IrSbS (space group Pca21)
functional: DFT-r2SCAN
refractive indices for light polarised (along a): 3.779
refractive indices for light polarised (along b): 3.776
refractive indices for light polarised (along c): 3.797

La2ZnFeO6 (space group No. 148), at 300 K
functional: r²SCAN+U
frequency below which heat is carried in 100 nm grains (50%): 198 cm-1
frequency below which heat is carried in 100 nm grains (90%): 457 cm-1

AgSiBO4 (space group No. 82)
functional: DFT-r2SCAN
largest longitudinal e: 0.12 C/m²
largest longitudinal d: 1.0 pC/N
largest shear d: 4.8 pC/N
size of hydrostatic d: 0.0 pC/N
largest longitudinal g: 17.0 mV m/N
largest thickness coupling k2: 0.1 %

Pb4Zr3TiO12 (space group I4mm), Ti 2p core level, reference: titanium, in space group 194
functional: DFT-r2SCAN
binding energy from the valence band top: 455.49 eV
binding energy shift: 1.69 eV
initial state part of the shift: -0.13 eV
screening part of the shift: 1.82 eV

HgAsP (space group P3m1), holes
functional: HSE06+SOC
Seebeck coefficient at 600 K (doping 1e+18 per cm³): 528 μV/K
Seebeck coefficient at 600 K (doping 1e+19 per cm³): 433 μV/K
Seebeck coefficient at 600 K (doping 1e+20 per cm³): 241 μV/K
Seebeck coefficient at 600 K (doping 1e+21 per cm³): 92 μV/K

CaPdBN (space group P4/nmm), electrons
functional: HSE06+SOC
Seebeck coefficient at 300 K (doping 1e+18 per cm³): -42 μV/K
Seebeck coefficient at 300 K (doping 1e+19 per cm³): -73 μV/K
Seebeck coefficient at 300 K (doping 1e+20 per cm³): -98 μV/K
Seebeck coefficient at 300 K (doping 1e+21 per cm³): -41 μV/K

Na2PdSe2 (space group No. 36)
functional: DFT-r2SCAN
strongest Raman line: 190 cm-1
strongest Raman line percent of area: 24
strongest Raman line efficiency: 2200 ×10⁻⁹ per cm per sr
total Raman efficiency: 9300 ×10⁻⁹ per cm per sr
mean electronic permittivity: 7.27

1T-HfTe2 (space group P-3m1)
functional: r²SCAN+SOC
remark: The undoped crystal's own electrons and holes change the coefficient by 10 μV/K or more up to 10²⁰ per cm³ at 300 K, up to 10²⁰ at 600 K and up to 10²¹ at 900 K, and the second set's often at heavier doping and lower temperature too. Those values, of which some even have their sign reversed, hang on the overlap, and on giving electrons and holes the same relaxation time. r2SCAN can close a real gap. HSE06 gives these bands no gap
undoped Seebeck coefficient with scattering by density of states (300 K): 16 μV/K
undoped Seebeck coefficient with scattering by density of states (600 K): 34 μV/K
undoped Seebeck coefficient with scattering by density of states (900 K): 37 μV/K

Be2SnGeAs4 (space group No. 82), at 600 K
functional: DFT-r2SCAN
lattice thermal conductivity: 13 W/(m K)
isotopically pure lattice thermal conductivity: 14 W/(m K)
lattice thermal conductivity in 100 nm grains: 6.0 W/(m K)
lattice thermal diffusivity: 7.1 mm²/s
isochoric heat capacity: 1.89 MJ/(m³ K)
heat capacity weighted anharmonic linewidth percent of frequency: 0.95

InGeMoO6 (space group No. 102)
functional: r²SCAN+U and HSE06
strongest infrared line: 391 cm-1
strongest infrared line's intensity: 3377 km/mol
total infrared intensity: 11616 km/mol
highest polar longitudinal frequency: 792 cm-1

LaInO3 (space group P21/m), at 300 K
functional: DFT-r2SCAN
frequency below which heat is carried in 100 nm grains (50%): 71 cm-1
frequency below which heat is carried in 100 nm grains (90%): 211 cm-1

Cs3AlO3 (space group No. 14)
functional: DFT-r2SCAN
electron Frohlich coupling: 3.70
electron polaron binding: 115 meV
electron polaron mass: 1.1 m_e
hole Frohlich coupling: 22.2
mean longitudinal polar phonon: 29 meV

SrBr2 (strontium bromide) (space group No. 62), mobile holes (h⁺)
functional: r²SCAN+SOC
Seebeck coefficient at 600 K (doping 1e+18 per cm³): 744 μV/K
Seebeck coefficient at 600 K (doping 1e+19 per cm³): 546 μV/K
Seebeck coefficient at 600 K (doping 1e+20 per cm³): 350 μV/K
Seebeck coefficient at 600 K (doping 1e+21 per cm³): 164 μV/K

Y4TiSi2O9F6 (space group No. 63), at 600 K
functional: DFT-r2SCAN
frequency below which heat is carried (50%): 70 cm-1
frequency below which heat is carried (90%): 260 cm-1

zircon-type neodymium vanadate, mobile holes (h⁺)
functional: DFT-HSE06
Seebeck coefficient at 600 K (doping 1e+18 per cm³): 854 μV/K
Seebeck coefficient at 600 K (doping 1e+19 per cm³): 656 μV/K
Seebeck coefficient at 600 K (doping 1e+20 per cm³): 458 μV/K
Seebeck coefficient at 600 K (doping 1e+21 per cm³): 262 μV/K

B2 YIr (space group No. 221)
functional: DFT-r2SCAN
vibrational free energy (50 K): 23 meV/atom
vibrational free energy (100 K): 18 meV/atom
vibrational free energy (200 K): -5 meV/atom
vibrational free energy (298 K): -40 meV/atom
vibrational free energy (600 K): -192 meV/atom
vibrational free energy (1000 K): -452 meV/atom